Relaxed structures from a DFT study of one Ca atom on free-standing monolayer 1H-MoS2 with O in place of both S atoms of one column

They can include metastable forms and reference structures, such as a clean host or a free molecule. Learned potentials proposed many of the starting structures, and made any amorphous part.

A slab (CaMo27O2S52), relaxed in r2SCAN+rVV10:
82
Lattice="14.2758 8.2421 0 -14.2758 8.2421 0 0 0 17" pbc="T T F"
S -1.575 2.7 6.248
S 1.576 2.7 6.232
S 4.756 2.748 6.236
S -9.535 5.505 6.245
S -6.35 5.496 6.249
S -0.001 5.477 6.245
S 3.167 5.484 6.24
S 6.346 5.501 6.243
S 9.528 5.503 6.246
S -7.945 8.246 6.24
S -4.758 8.237 6.248
S 1.583 8.24 6.249
S 4.752 8.248 6.247
S -11.15 8.259 6.232
S 7.938 8.254 6.249
S -6.34 10.99 6.243
S -3.16 10.992 6.25
S 1.55 13.773 6.248
S -4.759 2.751 6.256
S -3.17 5.473 6.255
S -1.587 8.233 6.252
S 11.148 8.261 6.261
S 0 10.99 6.256
S 3.153 11.005 6.255
S 6.335 10.996 6.252
S -1.549 13.769 6.261
O 0.011 0.008 6.665
Mo -1.477 0.875 7.777
Mo 1.516 0.877 7.776
Mo -3.167 3.642 7.812
Mo 0.008 3.634 7.792
Mo 3.167 3.645 7.79
Mo -6.351 3.667 7.805
Mo 6.343 3.664 7.79
Mo -11.126 6.435 7.792
Mo -7.944 6.417 7.795
Mo -4.757 6.404 7.802
Mo -1.585 6.396 7.802
Mo 1.583 6.399 7.796
Mo 4.753 6.407 7.794
Mo 7.935 6.417 7.797
Mo 11.11 6.416 7.798
Mo -9.537 9.165 7.79
Mo -6.352 9.157 7.794
Mo -3.173 9.156 7.802
Mo -0.001 9.153 7.805
Mo 3.166 9.165 7.802
Mo 6.341 9.161 7.802
Mo 9.511 9.176 7.808
Mo -4.753 11.908 7.797
Mo -1.575 11.895 7.809
Mo 1.569 11.923 7.812
Mo 4.745 11.917 7.801
Mo 0.018 14.77 7.777
O 0.036 0.022 8.994
S -1.552 2.687 9.35
S 1.581 2.694 9.334
S 4.757 2.748 9.341
S -9.536 5.512 9.345
S 0.004 5.472 9.346
S 3.169 5.479 9.343
S 6.343 5.496 9.343
S 9.519 5.498 9.346
S -7.948 8.249 9.343
S -4.766 8.24 9.349
S 4.751 8.24 9.349
S -11.153 8.267 9.334
S 11.139 8.265 9.346
S -6.346 10.99 9.343
S -1.55 13.761 9.347
S 1.55 13.799 9.349
S -4.769 2.758 9.36
S -6.355 5.504 9.351
S -3.169 5.482 9.355
S -1.589 8.23 9.353
S 1.587 8.231 9.351
S 7.925 8.246 9.352
S -3.174 10.985 9.352
S 0.003 10.978 9.36
S 3.161 11.001 9.354
S 6.331 10.996 9.352
Ca 13.36 7.719 10.768

A slab (CaMo27O2S52), relaxed in r2SCAN+rVV10:
82
Lattice="14.2758 8.2421 0 -14.2758 8.2421 0 0 0 17" pbc="T T F"
S -1.578 2.702 6.211
S 1.576 2.702 6.211
S -9.532 5.507 6.228
S -6.352 5.497 6.228
S -3.174 5.48 6.221
S -0.001 5.48 6.214
S 3.172 5.48 6.221
S 6.35 5.497 6.228
S 9.531 5.507 6.228
S -4.764 8.241 6.228
S -1.589 8.236 6.225
S 1.587 8.236 6.225
S 4.762 8.241 6.228
S -11.154 8.265 6.224
S -7.951 8.252 6.233
S 7.95 8.252 6.233
S 11.152 8.265 6.224
S -9.518 10.985 6.229
S -6.341 10.992 6.23
S -3.163 10.995 6.228
S -0.001 10.983 6.227
S 3.162 10.995 6.228
S 6.339 10.992 6.23
S 9.516 10.985 6.229
S -1.552 13.766 6.231
S 1.55 13.766 6.231
O -0.001 0.024 6.634
Mo -0.002 14.788 7.739
Mo -1.498 0.881 7.755
Mo 1.496 0.881 7.755
Mo -3.167 3.646 7.774
Mo -0.001 3.638 7.76
Mo 3.165 3.646 7.774
Mo -6.347 3.663 7.781
Mo 6.345 3.663 7.781
Mo -11.119 6.441 7.773
Mo -7.941 6.417 7.78
Mo -4.758 6.405 7.777
Mo -1.586 6.397 7.77
Mo 1.584 6.397 7.77
Mo 4.756 6.405 7.777
Mo 7.94 6.417 7.78
Mo 11.118 6.44 7.773
Mo -0.001 9.149 7.779
Mo -9.542 9.165 7.789
Mo -6.352 9.159 7.782
Mo -3.175 9.158 7.779
Mo 3.173 9.158 7.778
Mo 6.35 9.159 7.782
Mo 9.54 9.166 7.788
Mo -4.75 11.912 7.78
Mo -1.57 11.892 7.783
Mo 1.568 11.891 7.783
Mo 4.748 11.912 7.78
O -0.002 0.028 8.967
S -1.567 2.7 9.311
S 1.565 2.7 9.311
S -4.755 2.754 9.332
S 4.754 2.753 9.332
S -9.532 5.507 9.325
S -6.349 5.499 9.329
S -3.168 5.481 9.324
S -0.001 5.472 9.317
S 3.167 5.481 9.324
S 6.347 5.499 9.329
S 9.531 5.508 9.325
S -7.945 8.248 9.333
S -4.761 8.238 9.329
S -1.59 8.226 9.325
S 1.588 8.227 9.325
S 4.759 8.238 9.329
S 7.944 8.248 9.333
S -11.179 8.265 9.331
S 11.177 8.265 9.331
S -6.341 10.993 9.331
S -3.17 10.989 9.331
S -0.001 10.968 9.335
S 3.168 10.989 9.33
S 6.339 10.993 9.331
S -1.556 13.777 9.318
S 1.555 13.777 9.317
Ca 0.003 15.472 10.789

A slab (CaMo27O2S52), relaxed in r2SCAN+rVV10:
82
Lattice="14.2758 8.2421 0 -14.2758 8.2421 0 0 0 17" pbc="T T F"
S -9.535 5.513 6.246
S -3.179 5.492 6.25
S -0.001 5.49 6.246
S 3.177 5.492 6.25
S 9.532 5.513 6.246
S -1.591 8.246 6.243
S 1.588 8.246 6.243
S -11.152 8.265 6.248
S -4.766 8.253 6.248
S 4.764 8.253 6.248
S 11.15 8.265 6.248
S -6.344 11.002 6.25
S -3.165 11.008 6.241
S -0.001 11 6.236
S 3.163 11.008 6.241
S 6.341 11.002 6.25
S -1.55 13.778 6.233
S 1.548 13.778 6.233
S -1.581 2.708 6.261
S 1.579 2.708 6.262
S -4.761 2.755 6.257
S 4.759 2.755 6.257
S -6.355 5.508 6.253
S 6.353 5.508 6.253
S -7.953 8.26 6.255
S 7.951 8.26 6.255
O -0.001 16.478 6.665
Mo -6.351 3.675 7.806
Mo -3.191 3.668 7.809
Mo -0.001 3.664 7.797
Mo 3.189 3.668 7.809
Mo 6.349 3.675 7.806
Mo -7.947 6.425 7.802
Mo -4.763 6.421 7.802
Mo -1.589 6.413 7.798
Mo 1.587 6.413 7.798
Mo 4.76 6.421 7.802
Mo 7.945 6.425 7.802
Mo 11.133 6.427 7.793
Mo -12.782 9.092 7.777
Mo 12.779 9.092 7.777
Mo -9.54 9.173 7.812
Mo -6.353 9.169 7.802
Mo -3.172 9.173 7.795
Mo -0.001 9.168 7.791
Mo 3.17 9.173 7.794
Mo 6.351 9.169 7.802
Mo 9.538 9.173 7.812
Mo -4.75 11.922 7.796
Mo -1.573 11.928 7.79
Mo 1.571 11.927 7.79
Mo 4.747 11.922 7.796
Mo -0.001 14.741 7.776
Mo 3.14 14.669 7.793
O -0.001 16.451 8.994
S -1.587 2.713 9.347
S 1.585 2.713 9.346
S -9.542 5.511 9.346
S -0.001 5.501 9.347
S 9.539 5.511 9.346
S -11.175 8.251 9.35
S -4.76 8.258 9.35
S -1.588 8.252 9.344
S 1.585 8.252 9.344
S 4.757 8.258 9.35
S 11.173 8.252 9.35
S -3.16 11.009 9.344
S -0.001 10.999 9.342
S 3.158 11.009 9.344
S -1.542 13.777 9.335
S 1.54 13.776 9.335
S -4.772 2.76 9.36
S 4.77 2.76 9.36
S -6.356 5.512 9.353
S -3.178 5.507 9.353
S 3.176 5.507 9.353
S 6.354 5.512 9.353
S -7.946 8.255 9.355
S 7.944 8.255 9.355
S -6.334 11.003 9.352
S 6.332 11.003 9.352
Ca -0.001 1.067 10.767
